Computed values

PBE+D3(BJ) predicts that a germanium substitutional on bismuth in BiTaS₄ (P6̄m2, no. 187) (1 in 4) has a density of states within about 0.4 eV of the Fermi energy of 0.602 states/eV per atom.
DFT (LDA) predicts that a neutral lead-on-tin antisite defect in PbSnSe₂Te (R3m, no. 160) (35-atom cell) has a density of states within about 0.4 eV of the Fermi energy of 0.504 states/eV per atom.
DFT-PBEsol gives Hf₅CN₄ (I4/m, no. 87) a density of states within about 0.4 eV of the Fermi energy of 0.270 states/eV per atom.
DFT-PBE predicts that ordered V₃Ge₀.₅Si₀.₅ (Pm3̄, no. 200) (remark: doubtful) has a density of states within about 0.4 eV of the Fermi energy of 1.137 states/eV per atom.
DFT (LDA) predicts that ordered Ta₀.₅Nb₀.₅C (P3m1, no. 156) has a density of states within about 0.4 eV of the Fermi energy of 0.323 states/eV per atom.
DFT-PBEsol gives Mn substituting for Ni in Ni (Fm-3m) (12.5% Mn) a density of states within about 0.4 eV of the Fermi energy of 1.221 states/eV per atom, an electron spin polarization in an energy window around E_F of -45.00 %, a net spin magnetisation per cell of 7.795 Bohr magnetons and a largest local spin magnetic moment μ_spin of 3.088 Bohr magnetons.
PBE+D3(BJ) gives Sn2CGe (P-4m2) a density of states within about 0.4 eV of the Fermi energy of 0.211 states/eV per atom.
DFT-PBEsol predicts that a zinc substitutional on silver (site 3 of 3) in dyscrasite (Ag₃Sb) (Pmm2, no. 25) (16.7% Zn) has a density of states within about 0.4 eV of the Fermi energy of 0.316 states/eV per atom.
DFT-PBEsol predicts that Ti2CrCN2 (P-3m1) has a density of states within about 0.4 eV of the Fermi energy of 0.377 states/eV per atom, an electron spin polarization in an energy window around E_F of 8.80 % and a largest local spin magnetic moment μ_spin of 2.251 Bohr magnetons.
optB88-vdW gives ordered CdS₀.₅Se₀.₅ (R3̄m, no. 166) a density of states within about 0.4 eV of the Fermi energy of 0.132 states/eV per atom.
DFT-r2SCAN gives a phosphorus substitutional on carbon (3-fold site) in SnSi₂CGe₂ (P1, no. 1) (1 in 6) a density of states within about 0.4 eV of the Fermi energy of 0.126 states/eV per atom.
DFT (LDA) gives a scandium substitutional on titanium in 1T-titanium disulfide (P3̄m1, no. 164) (under +3% of biaxial strain in the (0001) plane, 16.7% Sc) a density of states within about 0.4 eV of the Fermi energy of 0.235 states/eV per atom.